formula, space group, system, method, remark, surface energy per unit area [J m⁻²]
Cs2CuO2, I4/mmm, (110) surface, r2SCAN+rVV10, -, 0.24
CdPdY4, "F-43m, No. 216", (111) facet, DFT-r2SCAN, -, 1.08
Ni4SmAs2, "P4_2/mnm, No. 136", "(201) facet, spin polarization neglected", DFT-r2SCAN, -, 1.41
Ga3Zn2Mg3, "Cmcm, No. 63", (130) facet, DFT-r2SCAN, -, 0.81
Ga7Cu2Rh, "P4/mnc, No. 128", (001) facet, DFT-r2SCAN, -, 0.94
InPtPr, "P-62m, No. 189", (20-21) facet, DFT-r2SCAN, -, 1.11
NiGeTeO6, "P4_2nm, No. 102", (210) facet, r2SCAN+U, may be polar, 1.44
Ti2Sc3N4, "C2/m, No. 12", (201) facet, DFT-r2SCAN, -, 1.87
Ga4SbP3, "Amm2, No. 38", (124) facet, r2SCAN+rVV10, -, 0.82
Hg7Na, "Fm-3m, No. 225", "(111) facet, another termination", DFT-r2SCAN, -, 0.32
Pb3O2Se, "Cmcm, No. 63", (130) facet, DFT-r2SCAN, -, 0.18
Hg4Se3S, P-4m2, (110) surface, r2SCAN+rVV10, perhaps lowered by a distortion, 0.25